Simulation summary

Cs4Ca2Cl4IBr3 (Amm2), uniaxial strain ∥ [010]: -0.5% by HSE06 hybrid DFT → calculated VBM–CBM gap 5.47 eV